Calculated properties

rev-vdW-DF2 predicts that the Rh(110) slab with a single N-for-Rh substitution at 4.0 Å depth (N moves off-site on relaxation) (remark: this method missed its lab check on pure metals) has an E_form(N_Rh) with respect to NH3(g) − 3/2 H2(g) and solid Rh of 3.43 eV and an energy of segregation from the corresponding site 5.2 Å deep to this site (negative if favorable) of 0.04 eV.

RPBE on rescaled rev-vdW-DF2 geometries predicts that C substituting for one Ru atom at a depth of 2.1 Å in Al/Ru-terminated RuAl(110) (C moves off-site on relaxation) (remark: the same calculation in rev-vdW-DF2 missed its lab check on pure metals) has a substitutional incorporation energy (C supplied by gaseous CH4 minus 2 H2, displaced Ru going to crystalline Ru) of 3.37 eV and an energy of segregation from the corresponding site 4.2 Å deep to this site (negative if favorable) of -0.86 eV.

RPBE on rescaled rev-vdW-DF2 geometries predicts that the Ti_Ni defect 1.7 Å beneath the Ni/Si-terminated (111) surface of NiSi (axes chosen so that b < a < c) (remark: the same calculation in rev-vdW-DF2 missed its lab check on pure metals) has a formation energy of substitutional Ti on the Ni site, referenced to solid Ti and ferromagnetic solid Ni of 0.82 eV and an energy of segregation from the corresponding site 4.0 Å deep to this site (negative if favorable) of -0.26 eV.

BEEF-vdW on rescaled rev-vdW-DF2 geometries gives Al/Ir-terminated IrAl(110) with one outermost Al atom replaced by Zr (remark: the same calculation in rev-vdW-DF2 missed its lab check on pure metals) a substitution energy of Zr for Al relative to bulk Zr and bulk Al of -0.29 eV and an energy of segregation from the corresponding site 4.4 Å deep to this site (negative if favorable) of -0.99 eV.

RPBE on rescaled rev-vdW-DF2 geometries gives Br in place of one Mo atom 5.2 Å below the Mo(111) surface (remark: the same calculation in rev-vdW-DF2 missed its lab check on pure metals) an energy to replace one molybdenum atom with bromine, referred to gaseous HBr less half a molecule of H2 and to solid molybdenum of 4.50 eV.

r2SCAN+rVV10 on rescaled rev-vdW-DF2 geometries gives O in place of one Si atom in the top plane of the Mo/Si-terminated tetragonal MoSi2(110) surface (O moves off-site on relaxation) (remark: the same calculation in rev-vdW-DF2 missed its lab check on pure metals) a substitutional formation energy E_f (μ_O from gaseous H2O minus H2, μ_Si from bulk solid Si) of 0.03 eV and an energy of segregation from the corresponding site 4.5 Å deep to this site (negative if favorable) of -3.88 eV.

BEEF-vdW on rescaled rev-vdW-DF2 geometries gives Cu substituting for one Si atom at a depth of 3.0 Å in Co/Si-terminated CoSi(100) (remark: the same calculation in rev-vdW-DF2 missed its lab check on pure metals; the clean slab may be magnetic) a substitution energy of Cu for Si relative to bulk Cu and bulk Si of 1.69 eV.

BEEF-vdW on rescaled rev-vdW-DF2 geometries predicts that the Nb(110) slab with a single Cu-for-Nb substitution at 4.6 Å depth (remark: the same calculation in rev-vdW-DF2 missed its lab check on pure metals) has a substitution energy of Cu for Nb relative to bulk Cu and bulk Nb of 0.43 eV.

RPBE on rescaled rev-vdW-DF2 geometries gives the Cu(111) slab with a single N-for-Cu substitution at 2.1 Å depth (N moves off-site on relaxation) (remark: the same calculation in rev-vdW-DF2 missed its lab check on pure metals) an E_form(N_Cu) with respect to NH3(g) − 3/2 H2(g) and solid Cu of 3.51 eV and an energy of segregation from the corresponding site 4.1 Å deep to this site (negative if favorable) of -0.25 eV.

rev-vdW-DF2 gives F substituting for one Ru atom in the first layer of the Ru(0001) surface (F moves off-site on relaxation) (remark: this method missed its lab check on pure metals) an energy to replace one ruthenium atom with fluorine, referred to gaseous HF less half a molecule of H2 and to solid ruthenium of 0.78 eV and an energy of segregation from the corresponding site 4.2 Å deep to this site (negative if favorable) of -3.57 eV.

rev-vdW-DF2 predicts that Al/Sc-terminated Al3Sc(111) with one outermost Al atom replaced by Ag (remark: this method missed its lab check on pure metals) has a substitution energy of Ag for Al relative to bulk Ag and bulk Al of 0.45 eV and an energy of segregation from the corresponding site 4.9 Å deep to this site (negative if favorable) of 0.16 eV.

rev-vdW-DF2 gives the Ir(111) slab with a single I-for-Ir substitution at 2.2 Å depth (remark: this method missed its lab check on pure metals) an energy to replace one iridium atom with iodine, referred to gaseous HI less half a molecule of H2 and to solid iridium of 3.80 eV and an energy of segregation from the corresponding site 4.4 Å deep to this site (negative if favorable) of -0.47 eV.

RPBE on rescaled rev-vdW-DF2 geometries predicts that substitutional Sb at the Nb site 4.1 Å below the Si-terminated NbSi2(10-12) surface (remark: the same calculation in rev-vdW-DF2 missed its lab check on pure metals; metastable, as a structure with a displaced host atom lies lower) has an E_form(Sb_Nb) with respect to SbH3(g) − 3/2 H2(g) and solid Nb of 3.98 eV.

rev-vdW-DF2 gives Sn in place of one Si atom 2.5 Å below the Si-terminated tetragonal WSi2(112) surface (remark: this method missed its lab check on pure metals) a formation energy of substitutional Sn on the Si site (relative to bulk solid α-Sn and Si) of 2.29 eV and an energy of segregation from the corresponding site 4.4 Å deep to this site (negative if favorable) of 0.29 eV.

RPBE on rescaled rev-vdW-DF2 geometries predicts that substitutional Ru on one Si site 2.7 Å below the Si-terminated IrSi(011) surface (axes chosen so that b < a < c) (remark: the same calculation in rev-vdW-DF2 missed its lab check on pure metals; a whole plane shifted sideways, so it may depend on the slab's size) has a substitution energy of Ru for Si relative to bulk Ru and bulk Si of 3.34 eV.

rev-vdW-DF2 predicts that C_Ti defect at a depth of 4.6 Å in Si/Ti-terminated C54-TiSi2(131) (lattice parameters a < b < c, C moves off the lattice site on relaxation) (remark: this method missed its lab check on pure metals) has a substitutional incorporation energy (C supplied by gaseous CH4 minus 2 H2, displaced Ti going to crystalline Ti) of 6.18 eV.